Calculated properties

## amorphous Al2O3 surface with an OH density of 7.2 nm⁻², reaction [C6H6N]* + MoOF4 → F* + [C6H6N]MoOF3 at a full inhibitor layer of aniline (bound by aniline + OH* → C6H6N* + H2O; 4.5 per nm²), less one molecule per cell,, 10 Pa gas pressure, 1.11 nm² cell
transition-state theory on HSE06-D3(BJ)//r2SCAN+rVV10 results
remark: not checked against measurements; from a constrained structure, not a true saddle; its electronic state is in doubt; one patch of a glass that a learned potential made; the slab has a lower form; with estimated vibrations
Arrhenius activation energy of the reaction from the adsorbed state (400 °C): 1.04 eV
log10 of the rate constant of the reaction from the adsorbed state in s⁻¹ (400 °C): 5.5

## clean TiN(100), reaction Ru(chd)(CO)3 → Ru(chd)(CO)2* + CO* (Ru(chd)(CO)3 = tricarbonyl(1,3-cyclohexadiene)ruthenium) at a full inhibitor layer of butanethiol (bound by BuSH → C4H9S* + ½ H2; 5.6 per nm²), less one molecule per cell,, 10 Pa gas pressure, 1.78 nm² cell
transition-state theory on optB88-vdW//r2SCAN+rVV10 results
remark: not checked against measurements; an upper limit; from a constrained structure, not a true saddle; the inhibitors move aside, over an unknown barrier; the reference layer relaxed to a lower form; the true top may be higher; with estimated vibrations
Arrhenius activation energy of the reaction from the adsorbed state (250 °C): 2.53 eV
log10 of the rate constant of the reaction from the adsorbed state in s⁻¹ (250 °C): -13.0
log10 of the reaction probability per collision (250 °C): -25.3

## amorphous SiO2 with 4.1 OH per nm², reaction O-H* + MoO2Cl2 → O-MoO2Cl* + HCl at a full inhibitor layer of trimethoxy(phenyl)silane (bound by SiPh(OMe)3 + H* → SiC8H11O2* + CH4O; 2.1 per nm²), 1.45 nm² cell, gas at 10 Pa
transition-state theory on r2SCAN+rVV10 results
remark: not checked against measurements; one patch of a glass that a learned potential made; the slab has a lower form; with estimated vibrations
Arrhenius activation energy of the reaction from the adsorbed state (400 °C): 0.50 eV
log10 of the prefactor of the reaction from the adsorbed state in s⁻¹ (400 °C): 13.2
log10 of the rate constant of the reaction from the adsorbed state in s⁻¹ (400 °C): 9.5
log10 of the reverse rate constant in s⁻¹ (400 °C): 11.0
log10 of the reaction probability per collision (400 °C): -3.1

## amorphous Si3N4 with surface densities of 4.3 NH2 and 4.3 NH per nm², reaction N-H* + SiH2I2 → N-SiH2I* + HI, 10 Pa gas pressure, 1.16 nm² cell
transition-state theory on ωB97M-V//r2SCAN+rVV10 results
remark: r2SCAN+rVV10 missed its lab check on sticking probabilities; its edge-sharing tetrahedra may be unusually reactive; one patch of a glass that a learned potential made; the adsorbed molecule has a nearly broken bond; the slab has a lower form
Arrhenius activation energy of the reaction from the adsorbed state (250 °C): 0.51 eV
log10 of the rate constant of the reaction from the adsorbed state in s⁻¹ (250 °C): 6.8

## bare Ru(0001) surface, reaction HfCl4 → HfCl3* + Cl* at a full inhibitor layer of pyridine (bound by pyridine → pyridine*; 2.5 per nm²), less one molecule per cell,, 10 Pa gas pressure, 1.57 nm² cell
transition-state theory on r2SCAN+rVV10 results
remark: not checked against measurements; an unconfirmed saddle; the inhibitors move aside, over an unknown barrier; with estimated vibrations
Arrhenius activation energy of the reaction from the adsorbed state (250 °C): 1.04 eV
log10 of the prefactor of the reaction from the adsorbed state in s⁻¹ (250 °C): 13.1
log10 of the rate constant of the reaction from the adsorbed state in s⁻¹ (250 °C): 3.1
log10 of the reverse rate constant in s⁻¹ (250 °C): 4.0
log10 of the forward rate per site in s⁻¹, ignoring the reverse reaction (250 °C): 3.1

## bare W(110), reaction HfI4 → HfI3* + I* at a full inhibitor layer of butylphosphonic acid (bound by BuPO3H2 → PC4H10O3* + ½ H2; 5.4 per nm²), less one molecule per cell,, 1.48 nm² cell, gas at 10 Pa
transition-state theory on r2SCAN+rVV10 results
remark: not checked against measurements; from a constrained structure, not a true saddle; the inhibitors move aside, over an unknown barrier; the reference layer relaxed to a lower form; the top may be a constrained point on the way into the layer; with estimated vibrations
Arrhenius activation energy of the reaction from the adsorbed state (250 °C): 1.50 eV
log10 of the prefactor of the reaction from the adsorbed state in s⁻¹ (250 °C): 12.1
log10 of the rate constant of the reaction from the adsorbed state in s⁻¹ (250 °C): -2.4
log10 of the reverse rate constant in s⁻¹ (250 °C): 7.7
log10 of the forward rate per site in s⁻¹, ignoring the reverse reaction (250 °C): -11.3

## bare Cu(111) surface, reaction RuCp2 → C10H9Ru* + H* (by C-H scission; RuCp2 = bis(cyclopentadienyl)ruthenium) at a full inhibitor layer of 3-hexyne (bound by hexyne → C6H9* + ½ H2; 2.7 per nm²), 10 Pa gas pressure, 1.48 nm² cell
transition-state theory on r2SCAN+rVV10 results
remark: not checked against measurements; an unconfirmed saddle; the inhibitors move aside, over an unknown barrier; with estimated vibrations
Arrhenius activation energy of the reaction from the adsorbed state (250 °C): 1.76 eV
log10 of the prefactor of the reaction from the adsorbed state in s⁻¹ (250 °C): 12.7
log10 of the rate constant of the reaction from the adsorbed state in s⁻¹ (250 °C): -4.3
log10 of the reverse rate constant in s⁻¹ (250 °C): 3.8
log10 of the reaction probability per collision (250 °C): -15.8

## amorphous HfO2 with 6.7 OH per nm², reaction O-H* + HfCp(NMe2)3 → O-Hf(C5H5)(NMe2)2* + HNMe2 (HfCp(NMe2)3 = (cyclopentadienyl)tris(dimethylamido)hafnium) at a full inhibitor layer of methanethiol (bound by MeSH + OH* → CH3S* + H2O; 3.3 per nm²), less one molecule per cell,, 1.19 nm² cell, gas at 10 Pa
transition-state theory on r2SCAN+rVV10 results
remark: not checked against measurements; one patch of a glass that a learned potential made; with estimated vibrations
Arrhenius activation energy of the reaction from the adsorbed state (250 °C): 0.42 eV
log10 of the prefactor of the reaction from the adsorbed state in s⁻¹ (250 °C): 10.4
log10 of the rate constant of the reaction from the adsorbed state in s⁻¹ (250 °C): 6.4
log10 of the reaction probability per collision (250 °C): -1.9

## amorphous TiO2 with 4.1 OH per nm², reaction O-H* + HfI4 → O-HfI3* + HI, 1.46 nm² cell, gas at 10 Pa
transition-state theory on ωB97M-V//r2SCAN+rVV10 results
remark: r2SCAN+rVV10 missed its lab check on sticking probabilities; one patch of a glass that a learned potential made
Arrhenius activation energy of the reaction from the adsorbed state (250 °C): 0.63 eV
log10 of the rate constant of the reaction from the adsorbed state in s⁻¹ (250 °C): 6.8
log10 of the reverse rate constant in s⁻¹ (250 °C): 9.8
log10 of the reaction probability per collision (250 °C): 0.0